## ordered LiIn0.5Ga0.5Te2 in I-4, tetragonal, external pressure of 8 GPa
r2SCAN meta-GGA results
lowest optical-branch frequency at the BZ center (negative for an imaginary mode): 25.82 cm⁻¹

## AlIr2MnY in I-4m2, tetragonal
MACE-MPA-0 (machine-learned potential) results
remark: not the ground state
lowest optical-branch frequency at the BZ center (negative for an imaginary mode): 88.77 cm⁻¹

## SrHfNb2O8 in P-3m1, on the lattice of SrHfV2O8
r²SCAN+D3(BJ) results
lowest optical-branch frequency at the BZ center (negative for an imaginary mode): -101.1 cm⁻¹
orientationally averaged electronic relative permittivity εr,∞: 3.622
isotropically averaged refractive index n(λ → ∞): 1.903
signed birefringence (nε − nω): 0.002

## ordered Zn0.5Hg0.5Se in P3m1, trigonal
DFT (PBEsol) results
lowest optical-branch frequency at the BZ center (negative for an imaginary mode): 19.10 cm⁻¹

## GaLaSi2 in P-3m1, trigonal
HSE06 hybrid DFT results
lowest optical-branch frequency at the BZ center (negative for an imaginary mode): 64.48 cm⁻¹

## AlB2N3 in Imm2, at 4 GPa
r2SCAN meta-GGA results
lowest optical-branch frequency at the BZ center (negative for an imaginary mode): 367.6 cm⁻¹
orientation-averaged phonon thermal conductivity at 300 K: 161.6 W m⁻¹ K⁻¹
κl,avg (300 K, no isotope scattering): 172.4 W m⁻¹ K⁻¹

## NaGeCl3 in R3c, rhombohedral, +0.75% isotropic strain within the (0001) plane
DFT (PBEsol) results
lowest optical-branch frequency at the BZ center (negative for an imaginary mode): 45.48 cm⁻¹
orientationally averaged electronic relative permittivity εr,∞: 3.370
isotropically averaged refractive index n(λ → ∞): 1.836
signed birefringence (nε − nω): -0.011

## thortveitite (Sc2Si2O7) in C2/m, monoclinic, -1.2% isotropic strain within the (001) plane
r2SCAN meta-GGA results
lowest optical-branch frequency at the BZ center (negative for an imaginary mode): 140.4 cm⁻¹
orientationally averaged electronic relative permittivity εr,∞: 3.334
isotropically averaged refractive index n(λ → ∞): 1.826
experimental value: unstrained Sc2Si2O7 (thortveitite, C2/m): refractive index 1.809 (single crystal, at 589 nm, greatest principal value)

## GeSiC in P3m1, trigonal, external pressure of 3 GPa
r2SCAN meta-GGA results
lowest optical-branch frequency at the BZ center (negative for an imaginary mode): 91.16 cm⁻¹

## Ga12Ru3Fe in Amm2, orthorhombic, (001)-plane biaxial strain: +3.6%, cell clamped out of plane
r2SCAN meta-GGA results
lowest optical-branch frequency at the BZ center (negative for an imaginary mode): 63.09 cm⁻¹

## ordered In0.75Ga0.25Se in R3m, rhombohedral, +1.6% strain along [11-20], no Poisson relaxation
MACE-MPA-0+D3(BJ) (machine-learned potential) results
lowest optical-branch frequency at the BZ center (negative for an imaginary mode): 17.32 cm⁻¹

## Sr2Ca2Cd2P2BiSb in Cm, on the lattice of Sr2Ca2Mg2P2BiSb
DFT (PBEsol) results
lowest optical-branch frequency at the BZ center (negative for an imaginary mode): 40.21 cm⁻¹